DFT results

Compound; Symmetry; System; Functional; DOS near EF (about ±0.4 eV) [states/eV per atom]
Ag5Zn2Ga4; P-1; neutral Ag vacancy (site 2 of 3), 33-atom cell; SOGGA; 0.281